* the gas-phase abstraction NiCl2 + SiCl3 → NiCl + SiCl4: ωB97X-D3(BJ) Ni–Cl bond distance (reacting bond, first reactant) 2.07 angstrom, MBO of the reacting Ni–Cl bond in reactant 1 1.15, Hirshfeld charge q_Ni in reactant 1 0.41 e
* transition state of the gas-phase ligand exchange NiCl2 + SiH3N(CH3)2 → Ni(N(CH3)2)Cl + SiH3Cl, along the triplet reaction path: ωB97X-D3(BJ) Ni-Cl distance (breaking bond) 2.39 angstrom, Mayer bond order for the Ni-Cl bond being cleaved 0.41, Si-N distance (breaking bond) 2.41 angstrom, Mayer bond order for the Si-N bond being cleaved 0.28, forming Ni–N bond length 1.84 angstrom, Mayer bond index for the forming Ni-N bond 0.83
* reactant complex of the gas-phase insertion Ni(tmeda)Cl2 + SiCl2 → Ni(SiCl3)(tmeda)Cl, triplet; tmeda: tetramethylethylenediamine: ωB97X-D3(BJ) Ni-Cl bond length (bond that breaks during the reaction) 2.25 angstrom, Mayer bond order for the nickel–chlorine bond that undergoes cleavage in the reaction 0.73, d(Ni–Si) for the bond formed by the reaction 2.29 angstrom, Mayer bond order of the new Ni–Si bond made by the reaction 0.82, d(Si–Cl) for the bond formed by the reaction 3.55 angstrom, Mayer bond order of the new Si–Cl bond made by the reaction 0.02